Relaxed structures from a DFT study of interstitial H near the interface of SiO2 on Si(001)

They can include metastable forms and reference structures, such as a clean host or a free molecule. Learned potentials proposed many of the starting structures, and made any amorphous part.

A periodic cell (H7O86Si166, charge -1), relaxed in r2SCAN:
259
Lattice="12.1738 0 0 0 12.1738 0 -0.3008 0.1299 29.8115" pbc="T T T"
O 5.967 6.082 0.086
Si 9.354 11.253 0.113
O 3.807 1.397 0.198
Si 2.457 8.957 0.391
Si 2.258 0.929 0.532
O 10.412 10.092 0.473
Si 4.478 5.561 0.621
Si 11.723 7.682 0.622
Si 7.109 10.575 0.624
Si 5.285 1.932 0.684
Si 11.9 3.915 0.719
Si 7.455 6.628 0.657
Si 9.553 3.291 0.882
O 9.876 0.311 1.009
Si 2.319 10.989 1.671
Si 3.513 7.348 1.811
Si 6.108 0.093 1.915
Si 1.111 2.444 1.936
Si 7.198 8.597 1.923
Si 10.905 9.436 1.919
Si 8.409 4.977 2.022
Si 12.098 5.875 1.971
Si 4.816 3.748 2.055
Si 9.658 1.406 2.212
Si 4.168 11.573 3.138
Si 1.758 6.653 3.248
Si 5.318 8.02 3.23
Si 0.51 10.428 3.155
Si 2.913 3.154 3.303
Si 9.034 9.105 3.324
Si 7.798 0.704 3.425
Si 11.577 1.797 3.441
Si 6.636 4.298 3.398
Si 10.242 5.568 3.376
Si 1.118 8.562 4.534
Si 3.538 1.235 4.553
Si 5.985 6.192 4.633
Si 4.745 9.816 4.62
Si 10.87 3.694 4.686
Si 2.357 4.931 4.713
Si 8.436 10.977 4.66
Si 12.12 12.124 4.713
Si 7.197 2.498 4.779
Si 9.645 7.356 4.753
Si 1.772 0.626 6.011
Si 5.323 1.852 6.012
Si 0.513 4.323 6.041
Si 4.192 5.545 6.031
Si 11.515 7.987 6.012
Si 2.921 9.173 5.965
Si 6.586 10.385 6.002
Si 10.255 11.573 6.038
Si 9.057 3.089 6.072
Si 7.792 6.751 6.051
Si 5.976 0.039 7.37
Si 9.663 1.246 7.391
Si 1.135 2.472 7.364
Si 4.765 3.694 7.374
Si 8.422 4.92 7.407
Si 12.092 6.153 7.387
Si 3.554 7.371 7.371
Si 7.195 8.577 7.399
Si 10.872 9.774 7.411
Si 2.349 10.983 7.375
Si 7.814 0.655 8.723
Si 11.486 1.877 8.741
Si 2.947 3.098 8.738
Si 6.589 4.292 8.748
Si 10.262 5.541 8.747
Si 1.742 6.744 8.746
Si 4.161 11.597 8.742
Si 5.375 7.963 8.756
Si 9.033 9.161 8.762
Si 0.522 10.415 8.754
Si -0.082 0.074 10.118
Si 3.55 1.267 10.093
Si 7.222 2.476 10.101
Si 10.89 3.712 10.107
Si 2.358 4.917 10.114
Si 5.972 6.118 10.116
Si 9.628 7.328 10.132
Si 1.113 8.57 10.091
Si 4.773 9.79 10.111
Si 8.424 11.013 10.09
Si 5.386 1.868 11.44
Si 2.938 9.166 11.441
Si 10.243 11.644 11.448
Si 1.732 0.693 11.491
Si 9.046 3.12 11.455
Si 0.556 4.294 11.484
Si 4.162 5.52 11.51
Si 7.796 6.702 11.493
Si 11.47 7.947 11.46
Si 6.6 10.418 11.456
Si 5.989 0.071 12.828
Si 9.67 1.316 12.809
Si 4.791 3.66 12.837
Si -0.046 6.126 12.817
Si 3.52 7.371 12.845
Si 7.174 8.571 12.783
Si 10.825 9.792 12.769
Si 2.32 10.989 12.772
Si 1.168 2.506 12.921
Si 8.427 4.888 12.898
Si 8.98 9.215 14.115
Si 0.485 10.366 14.102
Si 4.132 11.586 14.133
Si 7.826 0.768 14.161
Si 11.453 1.93 14.226
Si 10.327 5.517 14.171
Si 5.36 8.002 14.165
Si 3.047 3.065 14.293
Si 6.566 4.246 14.265
Si 1.738 6.721 14.251
Si 9.714 7.409 15.414
Si 8.371 11.083 15.439
Si -0.114 12.193 15.442
Si 5.974 6.185 15.485
Si 1.057 8.576 15.544
Si 4.759 9.811 15.55
Si 3.572 1.143 15.618
Si 10.909 3.754 15.633
Si 2.466 4.931 15.615
Si 7.143 2.418 15.747
H 1.105 2.591 16.345
Si 7.942 6.609 16.645
Si 10.288 11.406 16.741
Si 1.758 0.195 16.825
Si 2.81 9.415 16.83
Si 6.433 10.954 16.769
Si 8.888 3.586 16.873
Si 0.758 4.033 16.93
Si 11.268 8.426 16.865
Si 5.524 1.071 16.984
Si 4.283 5.612 16.991
O 8.28 5.091 17.159
O 10.734 9.915 17.264
O 2.305 10.886 17.321
O 0.381 5.609 17.518
H 4.766 4.4 17.724
H 10.029 0.091 17.928
O 7.839 7.661 17.891
O 3.06 8.48 18.175
O 6.879 10.193 18.172
O 1.28 0.817 18.253
O 11.408 7.749 18.337
O 9.227 3.097 18.407
O 1.06 3.47 18.496
Si 4.131 7.334 18.631
Si 11.776 6.231 18.763
Si 7.017 8.704 18.798
O 10.397 5.434 19.035
O 5.527 8.104 18.959
Si 4.634 1.339 19.209
Si 1.604 2.114 19.154
O 3.226 2.163 19.335
Si 9.691 4.107 19.597
O 4.396 12 19.807
O 0.475 6.291 20.12
O 3.722 6.73 20.114
O 5.674 2.122 20.182
O 7.817 8.828 20.196
O 8.417 4.595 20.448
O 10.756 3.325 20.498
H 2.17 11.002 20.544
O 0.825 1.886 20.567
O 6.077 5.712 20.772
Si 3.498 11.372 21.025
O 8.039 1.496 21.102
H 2.407 7.954 21.064
O 8.682 11.151 21.143
O 10.611 0.812 21.205
Si 11.552 2.145 21.225
Si 4.706 6.345 21.36
Si 6.575 2.034 21.515
Si 7.274 4.917 21.511
Si 8.116 9.689 21.528
Si 0.551 6.899 21.602
Si 9.11 0.431 21.677
O 1.73 7.994 21.748
O 4.224 10.068 21.657
O 11.333 7.614 22.009
O 6.718 3.524 22.133
O 3.376 0.317 22.196
O 5.068 7.67 22.204
O 4 5.223 22.287
O 6.733 9.784 22.349
O 9.218 9.019 22.48
O 5.883 1.072 22.635
O 0.768 5.644 22.609
Si 5.236 9.232 22.582
O 7.774 5.847 22.746
O 11.767 2.635 22.755
O 3.899 2.667 23.149
Si 4.352 1.122 23.191
O 9.955 4.558 23.195
Si 10.413 8.213 23.175
O 8.998 0.524 23.295
Si 3.872 4.218 23.548
Si 8.95 5.651 23.839
Si 10.989 3.511 23.863
Si 1.073 5.296 24.145
O 9.753 7.029 24.077
O 11.3 9.133 24.184
O 4.96 9.415 24.181
O 2.45 4.482 24.26
O 11.285 0.239 24.453
Si 9.838 0.94 24.6
O 5.035 4.504 24.649
O 4.252 0.45 24.673
O -0.102 4.338 24.737
O 10.085 2.527 24.772
O 1.695 11.997 24.94
O 1.16 6.663 24.992
O 4.79 7.042 25.126
O 8.38 5.124 25.25
Si 5.421 8.497 25.437
O 7.049 8.486 25.584
Si 0.217 12.15 25.585
Si 3.085 12.275 25.739
Si 4.934 5.602 25.835
Si 11.178 9.363 25.791
O 9.069 0.451 25.911
O 9.583 9.42 26.053
O -0.242 10.733 26.266
Si 1.116 7.366 26.442
O 2.253 8.519 26.486
O 0.309 1.304 26.555
O 11.857 8.118 26.597
Si 8.071 9.259 26.587
O 2.905 1.391 26.716
Si 7.74 5.068 26.724
O 3.666 5.226 26.744
O 6.265 5.724 26.734
O 3.302 11.002 26.709
O 7.454 10.745 26.794
O 4.81 8.97 26.867
O 7.46 3.54 27.161
Si 3.314 9.477 27.237
Si 8.268 12.089 27.18
Si 1.551 1.919 27.443
O 1.738 3.54 27.607
O 1.375 6.198 27.558
O 8.716 5.867 27.749
O 7.253 1.025 27.755
Si 2.466 4.998 27.79
O 8.175 8.469 27.992
Si 7.275 2.513 28.387
O 9.311 11.722 28.359
Si 8.731 7.152 28.773
O 3.009 9.387 28.827
O 1.265 1.203 28.872
H -0.18 4.285 29.119
O 5.881 2.62 29.222
H 6.029 10.492 29.186
O 8.549 2.795 29.336
O 3.15 5.164 29.254
O 10.26 7.424 29.308
O 0.659 8.465 29.799

A periodic cell (H7O86Si166, charge +1), relaxed in HSE06:
259
Lattice="12.1738 0 0 0 12.1738 0 -0.3008 0.1299 29.8115" pbc="T T T"
O 0.97 8.33 0.033
O 5.983 6.081 0.131
Si 9.367 11.258 0.14
O 3.82 1.377 0.255
Si 2.464 8.954 0.42
O 10.425 10.103 0.512
Si 2.269 0.922 0.568
Si 4.494 5.559 0.646
Si 5.3 1.917 0.717
Si 7.469 6.623 0.693
Si 11.729 7.682 0.651
Si 7.125 10.57 0.655
Si 11.907 3.909 0.763
Si 9.562 3.291 0.925
O 9.873 0.314 1.042
Si 2.325 10.981 1.703
Si 3.52 7.342 1.834
Si 6.117 0.078 1.948
Si 10.911 9.434 1.945
Si 1.116 2.434 1.971
Si 12.101 5.873 2.002
Si 7.207 8.593 1.952
Si 4.824 3.74 2.076
Si 8.416 4.973 2.059
Si 9.659 1.401 2.244
Si 5.324 8.013 3.249
Si 0.518 10.419 3.181
Si 4.174 11.561 3.16
Si 2.921 3.147 3.323
Si 1.766 6.645 3.268
Si 9.04 9.096 3.348
Si 6.64 4.288 3.421
Si 10.248 5.563 3.403
Si 7.802 0.692 3.455
Si 11.582 1.786 3.466
Si 3.542 1.225 4.565
Si 5.986 6.183 4.646
Si 1.124 8.551 4.55
Si 4.749 9.805 4.638
Si 10.873 3.684 4.7
Si 2.361 4.922 4.728
Si 8.438 10.963 4.681
Si 12.121 12.111 4.734
Si 7.198 2.487 4.799
Si 9.648 7.348 4.774
Si 1.776 0.616 6.019
Si 5.322 1.838 6.023
Si 0.515 4.312 6.049
Si 4.196 5.535 6.04
Si 11.52 7.978 6.023
Si 2.925 9.161 5.976
Si 6.589 10.371 6.016
Si 9.059 3.08 6.082
Si 7.792 6.739 6.061
Si 10.255 11.561 6.053
Si 9.66 1.235 7.396
Si 1.134 2.46 7.364
Si 4.765 3.681 7.377
Si 8.418 4.908 7.412
Si 12.092 6.142 7.389
Si 3.557 7.359 7.376
Si 7.193 8.56 7.408
Si 10.871 9.76 7.42
Si 2.35 10.971 7.377
Si 5.974 12.198 7.376
Si 7.81 0.643 8.724
Si 11.485 1.864 8.736
Si 2.945 3.084 8.732
Si 6.585 4.279 8.749
Si 10.259 5.531 8.742
Si 1.742 6.734 8.74
Si 4.16 11.578 8.742
Si 5.374 7.946 8.763
Si 9.031 9.143 8.763
Si 0.522 10.404 8.751
Si -0.088 0.062 10.108
Si 3.548 1.251 10.081
Si 7.213 2.463 10.097
Si 10.885 3.701 10.092
Si 2.36 4.907 10.097
Si 5.966 6.098 10.12
Si 9.623 7.308 10.13
Si 1.111 8.558 10.079
Si 4.769 9.772 10.109
Si 8.416 10.996 10.08
Si 5.376 1.849 11.432
Si 9.045 3.109 11.438
Si 11.468 7.939 11.442
Si 2.929 9.149 11.432
Si 6.595 10.405 11.445
Si 10.24 11.615 11.427
Si 1.734 0.666 11.471
Si 0.555 4.285 11.453
Si 4.148 5.506 11.508
Si 7.789 6.692 11.492
Si 5.978 0.055 12.812
Si 9.636 1.285 12.771
Si 4.786 3.646 12.825
Si -0.031 6.115 12.786
Si 3.514 7.36 12.84
Si 7.163 8.562 12.773
Si 10.816 9.771 12.756
Si 2.313 10.969 12.76
Si 1.176 2.499 12.872
Si 8.405 4.861 12.887
Si 7.806 0.755 14.145
Si 11.474 1.849 14.136
Si 10.318 5.578 14.121
Si 8.967 9.21 14.096
Si 0.479 10.334 14.079
Si 4.126 11.557 14.113
Si 1.714 6.739 14.248
Si 5.346 8.003 14.151
Si 3.045 2.999 14.275
Si 6.546 4.231 14.265
Si 10.641 3.645 15.414
Si 9.692 7.425 15.426
Si 8.354 11.075 15.412
Si -0.13 12.15 15.419
Si 2.604 4.943 15.542
Si 5.982 6.191 15.455
Si 4.747 9.8 15.546
Si 3.579 1.094 15.615
Si 1.036 8.579 15.574
Si 7.073 2.381 15.732
H 11.875 3.788 16.458
Si 7.925 6.609 16.645
Si 10.247 11.442 16.72
Si 1.754 0.141 16.788
Si 2.812 9.399 16.841
Si 6.435 10.924 16.751
Si 8.762 3.551 16.89
Si 11.224 8.475 16.875
Si 5.512 1.014 16.996
Si 4.355 5.623 17.02
Si 1.057 4.45 17.148
O 8.244 5.078 17.135
O 10.707 9.964 17.248
O 2.292 10.868 17.343
O 0.474 5.842 17.648
H 4.801 4.376 17.709
H 10.003 0.154 17.887
O 7.829 7.639 17.897
O 1.234 0.9 18.132
O 6.9 10.174 18.145
O 3.066 8.451 18.166
O 9.226 3.098 18.383
O 1.286 3.476 18.39
O 11.289 7.834 18.375
Si 4.152 7.345 18.668
Si 7.036 8.704 18.81
O 10.42 5.408 18.934
Si 11.699 6.369 18.866
O 5.539 8.12 18.962
Si 1.667 2.075 19.132
Si 4.68 1.248 19.243
O 3.264 2.07 19.329
Si 9.694 4.113 19.573
O 4.416 11.927 19.84
O 3.745 6.724 20.131
O 5.714 2.053 20.183
O 0.388 6.371 20.198
O 7.851 8.838 20.188
O 10.791 3.341 20.427
O 8.45 4.634 20.427
O 0.821 1.929 20.491
H 2.162 11.037 20.593
O 6.108 5.724 20.773
O 8.065 1.473 21.125
H 2.428 7.984 21.147
O 8.729 11.14 21.145
Si 3.501 11.355 21.084
O 10.63 0.83 21.173
Si 11.556 2.163 21.198
Si 4.739 6.339 21.382
Si 6.604 2.011 21.534
Si 7.303 4.922 21.51
Si 8.117 9.698 21.535
Si 9.148 0.416 21.692
Si 0.529 6.986 21.686
O 4.173 10.034 21.718
O 1.693 8.094 21.754
O 6.749 3.518 22.088
O 11.309 7.68 22.069
O 3.418 0.332 22.217
O 5.085 7.667 22.216
O 4.035 5.207 22.282
O 6.703 9.818 22.288
O 9.167 9.017 22.528
O 0.792 5.713 22.64
Si 5.24 9.226 22.61
O 5.908 1.086 22.672
O 11.778 2.671 22.709
O 7.797 5.826 22.755
Si 4.377 1.133 23.235
O 3.923 2.674 23.171
O 9.976 4.572 23.212
Si 10.372 8.244 23.243
O 9.061 0.5 23.302
Si 3.894 4.225 23.564
Si 11.012 3.516 23.856
Si 8.958 5.644 23.87
O 9.733 7.033 24.11
O 2.469 4.504 24.247
Si 1.095 5.317 24.169
O 11.262 9.159 24.238
O 5.013 9.405 24.205
O 11.329 0.247 24.486
Si 9.876 0.93 24.62
O 4.266 0.461 24.707
O 10.117 2.52 24.749
O -0.07 4.331 24.721
O 5.052 4.524 24.657
O 1.174 6.665 25.032
O 1.721 11.995 24.985
O 4.811 7.05 25.164
O 8.388 5.106 25.271
Si 5.447 8.499 25.482
O 7.07 8.496 25.641
Si 0.246 12.152 25.631
Si 3.107 12.281 25.784
O 9.094 0.454 25.924
Si 4.948 5.604 25.86
Si 11.187 9.374 25.852
O 9.601 9.414 26.136
O -0.229 10.743 26.308
Si 1.141 7.373 26.481
O 2.274 8.524 26.518
O 0.336 1.304 26.595
O 11.884 8.126 26.628
Si 8.083 9.269 26.65
O 3.326 11.007 26.746
O 2.927 1.394 26.757
Si 7.755 5.071 26.752
O 3.681 5.209 26.756
O 6.28 5.719 26.75
O 7.478 10.761 26.83
O 4.823 8.979 26.898
O 7.476 3.554 27.208
Si 8.297 12.102 27.205
Si 3.33 9.483 27.273
Si 1.574 1.923 27.483
O 1.756 3.543 27.639
O 1.405 6.201 27.586
O 7.288 1.042 27.77
Si 2.49 4.997 27.815
O 8.726 5.89 27.761
O 8.168 8.481 28.055
Si 7.293 2.517 28.424
O 9.329 11.735 28.391
Si 8.74 7.155 28.805
O 1.286 1.212 28.91
O 3.015 9.391 28.86
H -0.168 4.271 29.166
H 6.037 10.488 29.225
O 5.899 2.595 29.26
O 3.18 5.168 29.272
O 10.266 7.422 29.344
O 8.556 2.809 29.38

A periodic cell (H7O86Si166, charge -1), relaxed in HSE06:
259
Lattice="12.1738 0 0 0 12.1738 0 -0.3008 0.1299 29.8115" pbc="T T T"
O 0.959 8.336 0.028
O 5.972 6.09 0.121
Si 9.362 11.264 0.142
O 3.815 1.385 0.245
Si 2.454 8.959 0.414
O 10.424 10.115 0.516
Si 2.264 0.927 0.567
Si 4.481 5.566 0.637
Si 5.294 1.925 0.714
Si 7.459 6.634 0.688
Si 11.719 7.688 0.653
Si 7.121 10.579 0.659
Si 11.903 3.919 0.763
Si 9.557 3.302 0.924
O 9.865 0.332 1.027
Si 2.322 10.987 1.702
Si 3.514 7.349 1.83
Si 6.112 0.089 1.948
Si 10.908 9.441 1.95
Si 1.114 2.443 1.968
Si 12.096 5.882 2.004
Si 7.202 8.601 1.954
Si 4.818 3.75 2.07
Si 8.41 4.986 2.056
Si 9.655 1.411 2.241
Si 0.516 10.426 3.184
Si 4.17 11.57 3.163
Si 2.918 3.156 3.323
Si 1.762 6.654 3.27
Si 5.317 8.021 3.251
Si 6.634 4.299 3.419
Si 10.243 5.572 3.405
Si 9.036 9.105 3.35
Si 7.8 0.703 3.454
Si 11.579 1.794 3.463
Si 3.54 1.235 4.569
Si 5.984 6.193 4.65
Si 1.122 8.56 4.556
Si 4.745 9.814 4.641
Si 10.872 3.693 4.702
Si 2.36 4.931 4.731
Si 8.437 10.975 4.684
Si 12.121 12.121 4.735
Si 7.197 2.5 4.799
Si 9.647 7.358 4.778
Si 1.774 0.627 6.025
Si 5.322 1.851 6.026
Si 4.193 5.546 6.046
Si 11.518 7.987 6.03
Si 2.922 9.171 5.983
Si 6.587 10.383 6.019
Si 9.058 3.09 6.085
Si 0.515 4.322 6.053
Si 7.791 6.75 6.066
Si 10.255 11.572 6.056
Si 5.975 0.038 7.38
Si 9.662 1.246 7.401
Si 1.135 2.471 7.373
Si 4.765 3.693 7.384
Si 8.421 4.92 7.418
Si 12.093 6.151 7.397
Si 3.555 7.369 7.384
Si 7.195 8.575 7.412
Si 10.873 9.773 7.425
Si 2.349 10.983 7.386
Si 7.813 0.655 8.729
Si 11.485 1.877 8.746
Si 2.946 3.097 8.744
Si 4.16 11.596 8.749
Si 6.589 4.29 8.754
Si 10.262 5.54 8.753
Si 1.742 6.742 8.754
Si 5.375 7.961 8.765
Si 9.033 9.159 8.77
Si 0.522 10.416 8.762
Si -0.084 0.076 10.12
Si 3.548 1.266 10.097
Si 7.221 2.475 10.103
Si 10.889 3.712 10.11
Si 2.356 4.914 10.116
Si 5.971 6.115 10.119
Si 9.627 7.325 10.135
Si 1.111 8.569 10.092
Si 4.772 9.789 10.113
Si 8.424 11.013 10.091
Si 5.384 1.868 11.439
Si 2.936 9.164 11.437
Si 10.242 11.646 11.446
Si 1.73 0.695 11.49
Si 9.045 3.119 11.453
Si 0.555 4.291 11.483
Si 4.16 5.516 11.508
Si 7.795 6.697 11.492
Si 11.469 7.945 11.457
Si 6.599 10.42 11.452
Si 5.989 0.071 12.822
Si 9.669 1.317 12.807
Si 4.786 3.658 12.834
Si -0.048 6.123 12.811
Si 3.517 7.369 12.836
Si 7.173 8.57 12.771
Si 10.824 9.792 12.76
Si 2.317 10.988 12.763
Si 1.166 2.505 12.92
Si 8.423 4.883 12.894
Si 5.358 8.002 14.147
Si 8.977 9.217 14.099
Si 0.484 10.363 14.091
Si 4.129 11.588 14.118
Si 7.823 0.77 14.154
Si 11.452 1.929 14.222
Si 10.325 5.513 14.16
Si 1.736 6.719 14.239
Si 3.041 3.066 14.291
Si 6.56 4.242 14.258
Si 9.711 7.41 15.391
Si 8.372 11.082 15.423
Si -0.116 12.188 15.428
Si 5.972 6.187 15.467
Si 1.058 8.574 15.529
Si 4.756 9.813 15.523
Si 3.569 1.139 15.604
Si 10.905 3.752 15.625
Si 2.462 4.934 15.608
Si 7.133 2.415 15.739
H 1.104 2.582 16.301
Si 7.94 6.613 16.622
Si 6.43 10.952 16.74
Si 10.289 11.396 16.726
Si 1.759 0.186 16.805
Si 11.268 8.418 16.841
Si 2.816 9.411 16.809
Si 8.878 3.589 16.857
Si 0.757 4.024 16.914
Si 5.515 1.058 16.972
Si 4.285 5.612 16.973
O 8.274 5.095 17.126
O 10.737 9.905 17.238
O 2.31 10.879 17.294
O 0.374 5.588 17.519
H 4.773 4.399 17.697
O 7.84 7.666 17.865
H 10.032 12.248 17.917
O 3.078 8.473 18.146
O 6.868 10.187 18.141
O 1.283 0.804 18.233
O 11.401 7.734 18.308
O 9.202 3.105 18.393
O 1.074 3.449 18.466
Si 4.143 7.331 18.614
Si 11.763 6.222 18.75
Si 7.021 8.706 18.774
O 5.539 8.095 18.94
O 10.384 5.427 19.022
Si 1.605 2.097 19.135
Si 4.625 1.309 19.208
O 3.224 2.143 19.325
Si 9.68 4.102 19.584
O 4.371 11.982 19.82
O 0.443 6.29 20.115
O 3.737 6.729 20.098
O 5.676 2.08 20.175
O 7.822 8.845 20.168
O 0.812 1.875 20.541
O 10.745 3.308 20.469
O 8.421 4.592 20.455
H 2.155 10.99 20.587
O 6.092 5.724 20.779
H 2.402 7.93 21.025
O 8.03 1.476 21.128
Si 3.486 11.367 21.052
O 10.604 0.807 21.204
Si 11.544 2.137 21.205
O 8.685 11.144 21.163
Si 4.712 6.343 21.351
Si 6.565 2.017 21.516
Si 7.275 4.907 21.513
Si 8.112 9.679 21.516
Si 0.539 6.917 21.585
Si 9.111 0.422 21.695
O 1.712 8.02 21.687
O 4.218 10.074 21.692
O 11.331 7.629 22.012
O 6.701 3.513 22.108
O 3.372 0.32 22.214
O 5.046 7.665 22.208
O 4.01 5.21 22.264
O 6.728 9.76 22.331
O 9.204 8.999 22.467
O 5.871 1.076 22.65
O 0.781 5.676 22.6
Si 5.234 9.221 22.592
O 11.762 2.638 22.73
O 7.768 5.81 22.767
Si 4.343 1.126 23.208
O 3.894 2.67 23.165
O 9.957 4.551 23.206
Si 10.399 8.21 23.174
O 9.018 0.518 23.313
Si 3.877 4.225 23.537
Si 11.002 3.507 23.851
Si 8.951 5.637 23.851
Si 1.082 5.311 24.129
O 9.742 7.022 24.067
O 2.461 4.507 24.242
O 11.271 9.13 24.192
O 4.982 9.4 24.192
O 11.299 0.242 24.48
Si 9.853 0.941 24.616
O 5.038 4.521 24.635
O 4.244 0.459 24.691
O -0.082 4.337 24.709
O 10.11 2.525 24.772
O 1.165 6.665 24.993
O 1.697 11.996 24.967
O 4.791 7.045 25.166
O 8.402 5.12 25.274
Si 5.424 8.498 25.464
O 7.048 8.496 25.628
Si 0.223 12.141 25.614
Si 4.939 5.592 25.841
Si 11.175 9.352 25.8
Si 3.086 12.277 25.762
O 9.085 0.462 25.932
O 9.588 9.403 26.086
O -0.242 10.719 26.273
Si 1.126 7.36 26.444
O 2.255 8.515 26.503
O 0.319 1.282 26.596
O 11.867 8.109 26.595
Si 8.077 9.265 26.622
O 2.909 1.385 26.745
Si 7.752 5.067 26.742
O 6.272 5.705 26.732
O 3.298 11.002 26.727
O 3.681 5.187 26.75
O 7.477 10.757 26.819
O 4.804 8.981 26.884
O 7.476 3.547 27.198
Si 8.29 12.099 27.204
Si 3.308 9.479 27.256
Si 1.559 1.91 27.476
O 1.395 6.187 27.549
O 1.746 3.532 27.635
O 7.283 1.037 27.78
Si 2.481 4.989 27.799
O 8.71 5.883 27.768
O 8.175 8.479 28.028
Si 7.29 2.519 28.421
O 9.322 11.726 28.388
Si 8.73 7.159 28.799
O 2.996 9.391 28.844
O 1.279 1.206 28.907
H -0.176 4.286 29.164
H 6.04 10.495 29.224
O 5.893 2.601 29.253
O 3.164 5.179 29.259
O 10.255 7.427 29.343
O 8.55 2.819 29.377
